DFT results

a free-standing (001) slab of monoclinic (P21/c) HfO2 with 8 cation layers (with 2 H2O taken up on each face per 26 Å² cell) was studied in PBEsol on r2SCAN+rVV10 geometries (remark: not checked against measurements; sensitive to the arrangement of H), where its magnitude of the difference between its faces' vacuum levels equals 0.00 eV.

m-phase Hf0.5Zr0.5O2 with P21/c symmetry (clamped to the polar phase's (101) plane at -2% biaxial strain, in its own lowest orientation, one quasi-random Hf16Zr16O64 cell) was studied in LDA (remark: not checked against measurements; the monoclinic phase is strongly distorted), where its shortest edge of the pseudocubic cell equals 4.897 Å, its middle edge of the pseudocubic cell equals 5.154 Å and its longest edge of the pseudocubic cell equals 5.414 Å.